First-principles data

SiOCH model surface of methylated a-SiO<sub>2</sub> (2.8 Si-CH<sub>3</sub>/nm², 1.4 OH/nm²), reaction C-H* + RuO4 → C-(RuO4·H)* at a full inhibitor layer of butyltrihydroxysilane (bound by Si(nBu)(OH)3 → SiC4H11O3* + H*; 2.8 per nm²), less one molecule per cell,, 1.45 nm² cell, gas at 10 Pa; transition-state theory on optB88-vdW//r2SCAN+rVV10 (remark: not checked against measurements; one patch of a glass that a learned potential made; the slab may have a lower form; with estimated vibrations); activation energy of the reaction from the adsorbed state, from the local Arrhenius slope at 250 °C 1.19 eV; log10(k/s⁻¹) from the adsorbed state at 250 °C -0.9; log10 of the reverse rate constant in s⁻¹ at 250 °C -0.7; log10 of the reactive sticking probability at 250 °C -9.4